Formula  Symmetry  Method  Average interband ε₂ between 800 and 2500 nm
ScZr2Si2  P4/mbm  r2SCAN  30
Ni4P3Y2Zn  P-4m2  r2SCAN  27
AgSbZn  Aem2  r2SCAN  9.4
PdRu5Zr6  Immm  r2SCAN  41
AsAu2BaBi  P21/m  r2SCAN+rVV10  19
Ba3Ag4Bi4  Immm  r2SCAN+rVV10  9.7
Hf3Te2  I4/mmm  r2SCAN+rVV10  10
Al4CoGe2Sc2  I4/mmm  r2SCAN  22